| formula | case | theory | remark | avg. Bader partial charge, added H on 1 O [e] | average H-O distance for added H with 1 bonded O neighbors [angstrom] |
|---|---|---|---|---|---|
| fluorinated anatase-phase TiO2(001) with 4.7 nm⁻² terminal F, after adsorbing 0.8 nm⁻² of HF | surface unit cell of 1.28 nm² | r2SCAN+rVV10 | a rebuilt layer, which a real surface needn't reach | 0.63 | 0.968 |
| initially adsorbate-free hexagonal La2O3(0001) bearing 1.7 adsorbed HCl per nm² | surface unit cell of 1.20 nm² | r2SCAN+rVV10 | - | 0.56 | 0.964 |